DFT results

Q: What does r2SCAN+rVV10 give for KScGeBr6 in P-31c?
A: The electric field gradient Vzz at Br is -14.4 ×10²¹ V/m², the EFG asymmetry parameter η at the Br site is 0.45, the modulus of the bromine nuclear quadrupole coupling e²Qq/h is 108 MHz and the frequency of the uppermost Br NQR line is 55.7 MHz.